With HSE, we obtain for Zr on Al's site next to a vacancy of N in wurtzite AlN in P63mc (charge -1, spin 1/2, about Cs symmetry, nucleus: Al with 4 N at 1.87 to 1.90 Å, 5.3 Å from the atom with the most spin, mean of 2 alike) (remark: the sign means little, as η is near 1) an aluminum-27 nuclear quadrupole coupling eQV_zz/h of 2.13 MHz and an EFG asymmetry parameter η of 0.96.

With DD-PBE0 on HSE06 geometries, we obtain for a defect pair of magnesium replacing aluminum and yttrium replacing aluminum in sapphire (Al2O3) (charge 0, spin 1/2, about C1 symmetry, nucleus: Al with 6 O at 1.85 to 1.98 Å, 1.87 Å from the atom with the most spin) an aluminum-27 nuclear quadrupole coupling eQV_zz/h of -1.78 MHz and an atomic spin population (Voronoi partitioning) of -0.006 electrons.